DFT results

We ran r²SCAN+rVV10 on HgO (space group I4/m) and found that its magnetization M is 0.00 μB/atom.

We ran r²SCAN on MgReH8 (space group No. 8) and found that its magnetization M is 0.00 μB/atom.

We ran r²SCAN+rVV10 on K2NaSe2Br (space group No. 194) and found that its magnetization M is 0.00 μB/atom.

When ZrS3 (space group No. 11) is calculated with r²SCAN, the magnetization M is 0.00 μB/atom.

When BaBe2P2 (space group No. 139) is calculated with GGA-PBE, the magnetization M is 0.00 μB/atom.

We ran r²SCAN+rVV10 on TlTaCl6 (space group No. 216) and found that its magnetization M is 0.00 μB/atom.

When MnSnTe2 (space group No. 141) is calculated with r²SCAN, the magnetization M is 0.00 μB/atom.

We ran r²SCAN on LaAl (space group No. 221) and found that its magnetization M is 0.00 μB/atom.

We ran r²SCAN+rVV10 on CsCl·2H2O (space group No. 99) and found that its magnetization M is 0.00 μB/atom.

We ran r²SCAN on LiCuMnS2 (space group No. 11) and found that its magnetization M is 0.00 μB/atom.

We ran r²SCAN+rVV10 on BaZn(CO3)F2 (space group No. 176) and found that its magnetization M is 0.00 μB/atom.

When Be2CrF6 (space group C2/c) is calculated with r²SCAN+rVV10, the magnetization M is 0.00 μB/atom.

When Li2PmZn4 (space group I4/mmm) is calculated with r²SCAN (remark: 4f moments left out), the magnetization M is 0.00 μB/atom.

When GdZn2 (space group P6/mmm) is calculated with GGA-PBE, the magnetization M is 2.49 μB/atom.

When MgNiTe (space group F-43m) is calculated with r²SCAN, the magnetization M is 0.00 μB/atom.

We ran r²SCAN on KV2F6 (space group P4/mmm) (remark: the magnetic order is undecided) and found that its magnetization M is 0.56 μB/atom.

We ran GGA-PBE on CrN (space group No. 221) and found that its magnetization M is 0.00 μB/atom.

We ran rev-vdW-DF2 on AuICl (space group No. 122) and found that its magnetization M is 0.00 μB/atom.

We ran r²SCAN on Ca2YN2 (space group P-3m1) and found that its magnetization M is 0.00 μB/atom.

We ran r²SCAN on Ag2FeGeSe4 (space group No. 7) and found that its magnetization M is 0.00 μB/atom.

We ran GGA-PBE on KAlSe2 (space group I4/mcm) and found that its magnetization M is 0.00 μB/atom.

When Mn3Br2Cl5 (space group No. 2) is calculated with r²SCAN+rVV10, the magnetization M is 0.00 μB/atom.

We ran r²SCAN+U on Ba2VWO6 (space group P1) (remark: the magnetic order is undecided) and found that its magnetization M is 0.00 μB/atom.

We ran r²SCAN on Mo2FeB2 (space group P4/mbm) and found that its magnetization M is 0.00 μB/atom.